Calculated properties

| Crystal | Space group | System | Theory | Result |
|---|---|---|---|---|
| SrPdSe (strontium palladium selenide) | I4₁md | on the lattice of SrPdTe | DFT-r2SCAN | mean distance to the closest neighbouring atom 2.885 Å; ⟨d⟩ from the Se site to its 3 NNs 2.652 Å |
| bismuth antimonate (BiSbO₄) | I4₁/amd | on the lattice of BiVO4 | DFT-r2SCAN | mean distance to the closest neighbouring atom 1.924 Å; ⟨d⟩ from the Sb site to its 4 NNs 1.851 Å |
| In5AlN4As2 | P3m1 | on the lattice of In5AlN4P2 | DFT-r2SCAN | mean distance to the closest neighbouring atom 2.162 Å; ⟨d⟩ from the As site to its 4 NNs 2.521 Å |
| Sn₂Mn₃S₃Se₂ | R3m | on the lattice of Sn2Cd3S3Se2 | DFT-PBEsol | mean distance to the closest neighbouring atom 2.567 Å; ⟨d⟩ from the Mn site to its 4 NNs 2.522 Å |
| SrMnSeO6 | P312 | on the lattice of SrMnSO6 | DFT-PBEsol | mean distance to the closest neighbouring atom 1.868 Å; ⟨d⟩ from the Se site to its 6 NNs 1.792 Å |
| Ti2FeN | P63/mmc | on the lattice of Hf2FeN | DFT-PBEsol | mean distance to the closest neighbouring atom 2.310 Å; ⟨d⟩ from the Ti site to its 3 NNs 2.166 Å |
| RhCoHgAl | F-43m | on the lattice of RhCoZnAl | DFT-PBEsol | mean distance to the closest neighbouring atom 2.518 Å; ⟨d⟩ from the Hg site to its 8 NNs 2.518 Å |
| BaSr₂Cu₄ intermetallic | Immm | on the lattice of BaSr2Ag4 | DFT-r2SCAN | mean distance to the closest neighbouring atom 2.879 Å; mean distance between the Cu site and its first-shell neighbors 2.637 Å |
| CoPd₂PtS₆ (cobalt palladium platinum sulfide) | R3̄ | on the lattice of CoPd2PtSe6 | DFT-r2SCAN | mean distance to the closest neighbouring atom 2.418 Å; ⟨d⟩ from the S site to its 4 NNs 2.475 Å |
| α-Sr₂VO₄ | I4/mmm | +1.5% biaxial strain in the (001) plane, other dimensions held | DFT-r2SCAN | mean distance to the closest neighbouring atom 2.117 Å; shortest Sr–X distance (X in the first shell) 2.524 Å; maximum distance from Sr to its first-shell neighbors 2.730 Å |
| V₂InO₆ (vanadium indium oxide) | C2/m | +2.25% biaxial strain in the (001) plane, other dimensions held | DFT-r2SCAN | mean distance to the closest neighbouring atom 1.830 Å; shortest In–X distance (X in the first shell) 2.184 Å; maximum distance from In to its first-shell neighbors 2.249 Å |
| Si₃P₄ | P4̄3m | on the lattice of Si3As4 | DFT-r2SCAN | mean distance to the closest neighbouring atom 2.353 Å; ⟨d⟩ from the P site to its 3 NNs 2.353 Å |
| InSnSe (indium tin selenide) | R3̄m | on the lattice of InSnTe | r²SCAN+D3(BJ) | mean distance to the closest neighbouring atom 2.770 Å; ⟨d⟩ from the Se site to its 3 NNs 2.764 Å |
| WSO₆ | - | 2D sheet | DFT-r2SCAN | mean distance to the closest neighbouring atom 1.643 Å; vertical distance between the top and bottom atoms 7.600 Å; unit-cell edge length a 3.119 Å; unit-cell parameter b 3.939 Å; ⟨d⟩ from the S site to its 5 NNs 1.922 Å |
| layered perovskite strontium pyroniobate | Cmc2₁ | -4.5% biaxial strain in the (001) plane, other dimensions held | DFT-r2SCAN | mean distance to the closest neighbouring atom 1.977 Å; shortest O–X distance (X in the first shell) 1.793 Å; maximum distance from O to its first-shell neighbors 2.336 Å |
| Mn₂SnSe₄ (manganese tin selenide) | I4̄2m | on the lattice of Mn2GeSe4 | DFT-PBEsol | mean distance to the closest neighbouring atom 2.448 Å; ⟨d⟩ from the Sn site to its 4 NNs 2.560 Å |
| CaIn2SiO6 | Cc | -3.6% biaxial strain in the (001) plane, other dimensions held | DFT-r2SCAN | mean distance to the closest neighbouring atom 1.879 Å; shortest O–X distance (X in the first shell) 1.603 Å; maximum distance from O to its first-shell neighbors 2.454 Å |
| ZrGeO4 | I41/a | -1.5% biaxial strain in the (001) plane, other dimensions held | DFT-r2SCAN | mean distance to the closest neighbouring atom 1.821 Å; shortest Zr–X distance (X in the first shell) 2.119 Å; maximum distance from Zr to its first-shell neighbors 2.258 Å |
| PdAuAl₂ intermetallic | P3̄m1 | on the lattice of PdAuIn2 | DFT-r2SCAN | mean distance to the closest neighbouring atom 2.710 Å; ⟨d⟩ from the Al site to its 6 NNs 2.813 Å |
| Ti₅Co₂ intermetallic | C2/c | +2% uniaxial strain along [010], other dimensions held | DFT-r2SCAN | mean distance to the closest neighbouring atom 2.345 Å; shortest Co–X distance (X in the first shell) 2.323 Å; maximum distance from Co to its first-shell neighbors 2.900 Å |
| In₃Al₅Sb₇As | R3m | on the lattice of Ga3Al5Sb7As | DFT-r2SCAN | mean distance to the closest neighbouring atom 2.601 Å; ⟨d⟩ from the In site to its 4 NNs 2.721 Å |
| Cu₂SnTe₃ (copper tin telluride) | Cmc2₁ | +2% biaxial strain in the (001) plane, other dimensions held | DFT-r2SCAN | mean distance to the closest neighbouring atom 2.644 Å; shortest Te–X distance (X in the first shell) 2.609 Å; maximum distance from Te to its first-shell neighbors 2.902 Å |
| TiTaRh₅Pt intermetallic | Pmm2 | on the lattice of TiTaCo5Pt | DFT-r2SCAN | mean distance to the closest neighbouring atom 2.548 Å; ⟨d⟩ from the Rh site to its 12 NNs 2.572 Å |
| BaRhSO₆ | P312 | +1.5% shear strain between [0001] and [11-20] | DFT-r2SCAN | mean distance to the closest neighbouring atom 1.813 Å; shortest Ba–X distance (X in the first shell) 2.629 Å; maximum distance from Ba to its first-shell neighbors 2.673 Å |